DFT results

Li7TaO6 (R3, rhombohedral), substitutional Co impurity at the Li site (CoLi) (site 1 of 3), sublattice concentration 1/14; r2SCAN+rVV10; total magnetic moment per cell: 2 μ_B; largest local spin magnetic moment μ_spin: 1.927 μ_B
RbCrS2O8 (P-3, trigonal), substitutional vanadium impurity at the S site, sublattice concentration 1/6; mBEEF; total magnetic moment per cell: 8 μ_B; largest local spin magnetic moment μ_spin: 2.686 μ_B
SnS2 (Fd-3m, cubic), substitutional Mo impurity at the Sn site (MoSn), sublattice concentration 1/16; DFT (LDA); total magnetic moment per cell: 2.001 μ_B; largest local spin magnetic moment μ_spin: 1.207 μ_B
WMo2Cr (F-43m, cubic), substitutional Sb impurity at the Cr site (SbCr), sublattice concentration 1/8; SCAN+rVV10 (remark: doubtful); total magnetic moment per cell: 1 μ_B; largest local spin magnetic moment μ_spin: 0.631 μ_B
Zn3S2Se (P31m, trigonal), substitutional Sb impurity at the Zn site (SbZn) (next to 4 S), 16.7% Sb doping; DFT (LDA) (remark: doubtful: the cells may be in different spin or electronic states, so their differences needn't come from the stated change); total magnetic moment per cell: 0.000 μ_B; largest local spin magnetic moment μ_spin: 0.000 μ_B
Cd4S3Te (P-4m2), neutral Cd vacancy (next to 2 S and 2 Te), 32-atom cell; DFT (PBEsol) (remark: doubtful: the moment doesn't fit the electron count, so bands are partly filled on this k-mesh); total magnetic moment per cell: 0.693 μ_B; largest local spin magnetic moment μ_spin: 0.145 μ_B
beta-UNiO4, neutral O monovacancy (VO) (next to 2 Ni and 1 U), supercell size: 24 atoms; TM; total magnetic moment per cell: 6 μ_B; largest local spin magnetic moment μ_spin: 1.551 μ_B
kyanite (Al2SiO5), substitutional Au impurity at the Al site (AuAl) (site 4 of 4), sublattice concentration 1/8; PBEsol+SOC (remark: doubtful: the moment doesn't fit the electron count, so bands are partly filled on this k-mesh); total magnetic moment per cell: 1.457 μ_B; largest local spin magnetic moment μ_spin: 0.674 μ_B; maximum absolute site-resolved orbital moment m_orb: 0.166 μ_B
Rb2ZnP2Se6 (P-1), Cl substituting for Se (site 5 of 6), 1 in 24; DFT (LDA); total magnetic moment per cell: 1 μ_B; largest local spin magnetic moment μ_spin: 0.328 μ_B
Hf2TiCrN4 (I-4m2, tetragonal), substitutional W impurity at the Cr site (WCr), sublattice concentration 1/4; N12 (remark: doubtful); total magnetic moment per cell: 7.744 μ_B
ordered In0.125Al0.875N (Cm, monoclinic), neutral Al monovacancy (VAl) (site 1 of 5), supercell size: 32 atoms; DFT (PBEsol); total magnetic moment per cell: 1 μ_B; largest local spin magnetic moment μ_spin: 0.487 μ_B
B2 TiZn (Pm-3m, cubic), neutral antisite Ti on the Zn sublattice (TiZn), supercell size: 32 atoms; DFT (PBEsol) (remark: doubtful: the moment doesn't fit the electron count, so bands are partly filled on this k-mesh); total magnetic moment per cell: 1.484 μ_B; largest local spin magnetic moment μ_spin: 0.546 μ_B